Computed values

[r²SCAN] La₈Co₃ in No. 148: mean atomic spin moment of cobalt including its induced spin density = 0.23 μB
[r²SCAN] Gd2SBr2 in R-3m: mean atomic spin moment of gadolinium including its induced spin density = 7.14 μB
[r2SCAN+rVV10] CsTcHBr₆ in No. 2: mean atomic spin moment of technetium including its induced spin density = 3 μB
[r2SCAN+U] CoTa₂O₆ in No. 136: mean atomic spin moment of cobalt including its induced spin density = 3 μB
[r²SCAN] CrSeS in P-3m1: mean atomic spin moment of chromium including its induced spin density = 1.49 μB
[r²SCAN] BaLaMnTe₄ in No. 11 (remark: With all its spins parallel, the crystal lies 84 meV per spin above this order in r2SCAN+rVV10, which is far more than in the model. So its spins don't follow the model, and none of these values can be relied on): mean atomic spin moment of manganese including its induced spin density = 4.85 μB
[r²SCAN] Ca₂CoAuN in No. 123: mean atomic spin moment of cobalt including its induced spin density = 0.79 μB
[r²SCAN] La₃Y₂Ge₃ in No. 193: mean atomic spin moment of lanthanum including its induced spin density = 0.64 μB, mean atomic spin moment of yttrium including its induced spin density = 0.27 μB
[r2SCAN+U] MgIn6WO12 in P-1: mean atomic spin moment of tungsten including its induced spin density = 2 μB
[r2SCAN+rVV10] NaTlOsCl₆ in No. 5: mean atomic spin moment of osmium including its induced spin density = 2 μB
[r²SCAN] La₂Fe₂Sn₂C in No. 12: mean atomic spin moment of iron including its induced spin density = 2.28 μB
[r2SCAN+U] Ra₂CoMoO₆ in No. 225: mean atomic spin moment of cobalt including its induced spin density = 3 μB
[r2SCAN+U] Ba₂CoSi₂O₇ in No. 113: mean atomic spin moment of cobalt including its induced spin density = 3 μB
[r2SCAN+U] Ca2ScWO6 in P21/c: mean atomic spin moment of tungsten including its induced spin density = 1 μB
[r²SCAN] ScZrFe in C2/m: mean atomic spin moment of iron including its induced spin density = 1.37 μB
[r2SCAN+U] Cs₃SrNi₂F₉ in No. 164: mean atomic spin moment of nickel including its induced spin density = 2 μB
[r2SCAN+U] KVCl2F in P4/mmm: mean atomic spin moment of vanadium including its induced spin density = 3 μB
[r2SCAN+U+rVV10] Cs₂LiCrI₆ in No. 164: mean atomic spin moment of chromium including its induced spin density = 3 μB
[r2SCAN+U] TbCrO₄ in No. 98: mean atomic spin moment of chromium including its induced spin density = 1 μB
[r2SCAN+U] In3CrO6 in P21/c: mean atomic spin moment of chromium including its induced spin density = 3 μB
[r²SCAN] Ca₃MnN₃ in No. 176: mean atomic spin moment of manganese including its induced spin density = 2 μB
[r2SCAN+U+rVV10] RbMoH₂Cl₈ in No. 2: mean atomic spin moment of molybdenum including its induced spin density = 1 μB
[r²SCAN] La₂CrN₃ in No. 71: mean atomic spin moment of chromium including its induced spin density = 2.66 μB
[r2SCAN+U] Sr3Hf2VO9 in C2/m: mean atomic spin moment of vanadium including its induced spin density = 1 μB